| crystal | space group | theory | result |
|---|---|---|---|
| Li3MgHg2 | P-3m1 | r2SCAN meta-GGA | Hg 5d partial density of states at the Fermi level per eV per Hg atom 0.007 |
| NbPd6Sn | #123 | r2SCAN meta-GGA | interband contribution to ε_2 at 3 eV 18; interband contribution to ε_2 at 5 eV 6.9 |
| RhTe4Ti2 | #12 | r2SCAN meta-GGA | magnitude of m_s(Ti) with SOC 0.72 μ_B |
| Ba6NpO8 | Fm-3m | r2SCAN meta-GGA | electron band mass 0.80 mₑ |
| K4O12PaPu3 | #229 | r2SCAN+U | electric field gradient V_zz at K 0.32 ×10²¹ V/m²; (V_xx − V_yy)/V_zz at the K site 0.00; absolute value of eQV_zz/h at the potassium nucleus 0.461 MHz; highest zero-field quadrupole resonance frequency of the K nuclei 0.230 MHz; electric field gradient V_zz at Pa 0.00 ×10²¹ V/m² |
| As2Cs2O5 | #1 | r2SCAN meta-GGA | effective mass of holes in a direction inclined at 4° to [110] 3.0 mₑ; effective mass of holes in a direction inclined at 20° to [1−10] 6.2 mₑ; hole effective mass m_h* at 13° from the (001) normal 27 mₑ |
| CSb2Sc2Ti2 | #139 | r2SCAN meta-GGA | Sb 5s electron count per atom (filled states) 1.6; E_F-referenced center of mass of the occupied Sb 5s partial DOS -10.28 eV; Sb 5p electron count per atom (filled states) 3.9; E_F-referenced center of mass of the occupied Sb 5p partial DOS -3.56 eV |
| NbS2Se4Ta2 | #156 | HSE06 hybrid DFT | largest sphere-integrated Nb moment magnitude 0.52 μ_B; largest sphere-integrated Ta moment magnitude 0.46 μ_B |
| BaCoLaO4 | #8 | r2SCAN+U | bandwidth of hyperbolic dispersion 0.47 eV; average interband contribution to Im(ε) in the 800–2500 nm range 3.4 |
| GeHfRh | #189 | r2SCAN meta-GGA | electric field gradient V_zz at Hf 3.04 ×10²¹ V/m²; (V_xx − V_yy)/V_zz at the Hf site 0.74; absolute value of eQV_zz/h at the hafnium nucleus 247 MHz; highest zero-field quadrupole resonance frequency of the Hf nuclei 49.9 MHz; electric field gradient V_zz at Rh -2.08 ×10²¹ V/m²; (V_xx − V_yy)/V_zz at the Rh site 0.88 |
| Pd6Cu2Al | Fmmm | r2SCAN meta-GGA | absolute value of eQV_zz/h at the aluminum nucleus 1.80 MHz; highest zero-field quadrupole resonance frequency of the Al nuclei 0.538 MHz |
| Co2FeNi9 | #123 | r2SCAN meta-GGA | interband contribution to ε_2 at 0.5 eV 37; interband contribution to ε_2 at 0.75 eV 34; interband contribution to ε_2 at 1 eV 33; interband contribution to ε_2 at 1.25 eV 34; interband contribution to ε_2 at 1.5 eV 33; interband contribution to ε_2 at 2 eV 26 |